DFT results

When Ir on Si's site in 3C-SiC (F-43m) (net spin 0 μB at charge +1 and 1 μB at charge 0) is calculated with HSE06 (remark: such barriers missed their lab check, and real ones can be far lower), the Marcus capture barrier (electron capture at charge +1) is 0.01 eV, the classical capture barrier from the configuration-coordinate curves (hole capture at charge 0) is 2.32 eV and the Marcus capture barrier (hole capture at charge 0) is 2.05 eV.